Calculated properties

formula	symmetry	system	functional	magnetic moment per atom [μ_B/atom]
RhAgP2O8	C2/m	+2% biaxial strain in the (001) plane	hybrid DFT (HSE06)	0.0
tetragonal intermetallic VPd₆In	P4/mmm, no. 123	-	DFT (r2SCAN)	0.1
rhombohedral Ti₃VCrN₅ (titanium vanadium chromium nitride)	R3m, no. 160	-	DFT (r2SCAN)	0.4
InCrGaF6	C2	-	r²SCAN+rVV10	0.4